DFT results

Li₄BaAs₂ (lithium barium arsenide) (space group R3̄m), temperature: 300, doping: 20
functional: r2SCAN with spin-orbit coupling
electron m*_cond at n = 10²⁰ cm⁻³ and 300 K: 0.46 mₑ
maximum n-type power factor at 300 K (τ = 10 fs): 10.5 μW/(cm K²)
doping-optimised n-type power factor along the most favourable axis at 300 K for a 10 fs scattering time: 11.9 μW/(cm K²)
hole m*_cond at p = 10²⁰ cm⁻³ and 300 K: 0.76 mₑ
p-type power factor maximised over carrier concentration at 300 K for a 10 fs scattering time: 5.4 μW/(cm K²)
maximum p-type power factor along the best axis at 300 K (τ = 10 fs): 6.3 μW/(cm K²)

FeSi-type RuSi, temperature: 300, doping: 20
functional: r2SCAN with spin-orbit coupling
electron m*_cond at n = 10²⁰ cm⁻³ and 300 K: 1.60 mₑ
maximum n-type power factor at 300 K (τ = 10 fs): 63.0 μW/(cm K²)
doping-optimised n-type power factor along the most favourable axis at 300 K for a 10 fs scattering time: 63.0 μW/(cm K²)
hole m*_cond at p = 10²⁰ cm⁻³ and 300 K: 1.99 mₑ
p-type power factor maximised over carrier concentration at 300 K for a 10 fs scattering time: 20.0 μW/(cm K²)
maximum p-type power factor along the best axis at 300 K (τ = 10 fs): 20.0 μW/(cm K²)

IrAs₂ (iridium arsenide) (space group Fdd2), temperature: 300, doping: 20
functional: r2SCAN with spin-orbit coupling
electron m*_cond at n = 10²⁰ cm⁻³ and 300 K: 1.06 mₑ
maximum n-type power factor at 300 K (τ = 10 fs): 9.8 μW/(cm K²)
doping-optimised n-type power factor along the most favourable axis at 300 K for a 10 fs scattering time: 13.9 μW/(cm K²)
hole m*_cond at p = 10²⁰ cm⁻³ and 300 K: 0.66 mₑ
p-type power factor maximised over carrier concentration at 300 K for a 10 fs scattering time: 25.0 μW/(cm K²)
maximum p-type power factor along the best axis at 300 K (τ = 10 fs): 27.1 μW/(cm K²)

Hf₅Ir₂Cu₃AlSn₄ (space group P1), temperature: 300, doping: 20
functional: r2SCAN with spin-orbit coupling
electron m*_cond at n = 10²⁰ cm⁻³ and 300 K: 0.60 mₑ
maximum n-type power factor at 300 K (τ = 10 fs): 9.1 μW/(cm K²)
doping-optimised n-type power factor along the most favourable axis at 300 K for a 10 fs scattering time: 17.0 μW/(cm K²)
hole m*_cond at p = 10²⁰ cm⁻³ and 300 K: 1.24 mₑ
p-type power factor maximised over carrier concentration at 300 K for a 10 fs scattering time: 12.5 μW/(cm K²)
maximum p-type power factor along the best axis at 300 K (τ = 10 fs): 13.3 μW/(cm K²)

MoSeS (space group P6̄m2), temperature: 300, doping: 20
functional: r2SCAN with spin-orbit coupling
electron m*_cond at n = 10²⁰ cm⁻³ and 300 K: 0.65 mₑ
maximum n-type power factor at 300 K (τ = 10 fs): 8.4 μW/(cm K²)
doping-optimised n-type power factor along the most favourable axis at 300 K for a 10 fs scattering time: 12.6 μW/(cm K²)
hole m*_cond at p = 10²⁰ cm⁻³ and 300 K: 1.07 mₑ
p-type power factor maximised over carrier concentration at 300 K for a 10 fs scattering time: 6.5 μW/(cm K²)
maximum p-type power factor along the best axis at 300 K (τ = 10 fs): 8.5 μW/(cm K²)